{"compound": "AgCuAs2S2", "space_group": "Pmn21", "method": "PBE", "unit cell dimension a [angstrom]": 3.893, "cell parameter along the b axis [angstrom]": 11.88, "lattice parameter c [angstrom]": 5.706, "density [g/cm^3]": 4.848, "average nearest-neighbor distance ⟨d_NN⟩ [angstrom]": 2.329, "min. Cu–1NN distance [angstrom]": 2.334}
{"compound": "Ga2AlP3", "space_group": "P3m1", "method": "PBEsol", "unit cell dimension a [angstrom]": 3.854, "lattice parameter c [angstrom]": 9.436, "density [g/cm^3]": 3.548, "average nearest-neighbor distance ⟨d_NN⟩ [angstrom]": 2.357}
{"compound": "BaSrSn2Se6", "space_group": "Imm2", "method": "r2SCAN", "unit cell dimension a [angstrom]": 7.356, "cell parameter along the b axis [angstrom]": 10.49, "lattice parameter c [angstrom]": 7.533, "density [g/cm^3]": 5.348, "average nearest-neighbor distance ⟨d_NN⟩ [angstrom]": 2.799}
{"compound": "MgZn3S4", "space_group": "Pm", "system": "+1.2% uniaxial strain along [010]", "method": "PBEsol", "unit cell dimension a [angstrom]": 6.262, "cell parameter along the b axis [angstrom]": 3.879, "lattice parameter c [angstrom]": 6.628, "density [g/cm^3]": 3.596, "average nearest-neighbor distance ⟨d_NN⟩ [angstrom]": 2.333, "min. S–1NN distance [angstrom]": 2.303}